Simulation summary

According to DFT-LDA, the (110) surface of ZrGeTe4 (No. 36) (d_slab = 11.5 Å) has an E_vac − E_VBM of 4.94 eV.

According to rev-vdW-DF2, an ultrathin sheet of Hf2SSe3 (No. 6) (2L) has an E_vac − E_VBM of 5.80 eV.